formula	space group	system	theory	wavenumber below which vibrational modes carry 50% of the heat current [cm-1]	wavenumber below which vibrational modes carry 90% of the heat current [cm-1]
RbZn(HSeO3)2Cl	P2/c	at 300 K	r²SCAN	37	147
BaBe2(BO3)2	Fddd	at 300 K	r²SCAN	80	404
Ag₂CdSiTe₂Se₂	Fmm2, No. 42	at 300 kelvin	r²SCAN+rVV10	26	86
CaFeAsF	P4/nmm, No. 129	at 600 kelvin	r²SCAN	71	220
K2Zr(IO3)6	R-3	at 300 K	r²SCAN	39	201
Ba₃Sc₂MoO₉	P3̄m1, No. 164	at 600 kelvin	r²SCAN	65	307
Cd₂P₃I	C2/c, No. 15	at 600 kelvin	r²SCAN	30	144
hexagonal Rb₂MnF₆	-	at 300 kelvin	r²SCAN+U	42	88
Na₂ReO₃	P6₃/mcm, No. 193	at 600 kelvin	r²SCAN	46	747
CuO	I4/m	at 300 K	r²SCAN	66	184
Ca₂MnN₃	C2/c, No. 15	at 600 kelvin	r²SCAN	96	412
Cu₂CdSiS₄	I4̄2m, No. 121	at 300 kelvin	r²SCAN	33	63
Ba2PN3	P-1	at 300 K	r²SCAN	46	280
Gd₂GeB₂O₈	Pbcn, No. 60	at 600 kelvin	r²SCAN	59	417
Fe₃Al₂Si₄	Cmcm, No. 63	at 300 kelvin	r²SCAN	105	281
ZnMn₂GaO₆	P1, No. 1	at 300 kelvin	r²SCAN+U	67	183
Sr₆Te₃SeS₂	C2/m, No. 12	at 300 kelvin	r²SCAN+rVV10	45	100
stibioclaudetite (SbAsO₃)	-	at 300 kelvin	r²SCAN+rVV10	46	190
AlGeSe	R3̄m, No. 166	at 600 kelvin	r²SCAN+rVV10	61	122
Ba₂SrSc₂O₆	I4/mmm, No. 139	at 300 kelvin	r²SCAN	69	346
Gd₂W₂O₉	P1̄, No. 2	at 300 kelvin	r²SCAN	46	220
CaSeO₃	P2₁/c, No. 14	at 300 kelvin	r²SCAN	58	164
FeRhF₆	R3̄, No. 148	at 300 kelvin	r²SCAN+U	73	180
MgZrTeO6	P-31c	at 600 K	r²SCAN	82	335
In2Se3	C2/m	at 300 K	r²SCAN+rVV10	31	126
CuMnTeS	R3m, No. 160	at 300 kelvin	r²SCAN	34	82
olivine-type NaSmGeO₄	-	at 600 kelvin	r²SCAN	51	168
ZnV2O4	I41/a	at 600 K	r²SCAN+U	72	209
Ca₂SnO₂S₂	C2/m, No. 12	at 600 kelvin	r²SCAN	62	269
YTiO₃	Cc, No. 9	at 600 kelvin	r²SCAN+U	62	172
TbOCl	P4/nmm, No. 129	at 600 kelvin	r²SCAN	87	442
MnRhTiSe₄	Cm, No. 8	at 600 kelvin	r²SCAN	48	112